Crystal & Case & Functional & Remark & Arrhenius activation energy for molecular desorption (400 °C) [eV] & log10 k_des (k_des in s⁻¹) for desorption of the intact molecule at 250 °C & log10 k_des (k_des in s⁻¹) for desorption of the intact molecule at 400 °C & log10 k_des (k_des in s⁻¹) for desorption of the intact molecule at 550 °C \\
\hline
amorphous SiO2 with 4.1 OH per nm² & MoCl5 adsorbed on a full inhibitor layer of trimethoxy(phenyl)silane (bound by SiPh(OMe)3 + H* → SiC8H11O2* + CH4O; 2.1 per nm²), 1.45 nm² cell & transition-state theory on HSE06-D3(BJ)//r2SCAN+rVV10 & not checked against measurements; one patch of a glass that a learned potential made; the slab has a lower form; with estimated vibrations & 0.66 & 10.1 & 11.6 & 12.5 \\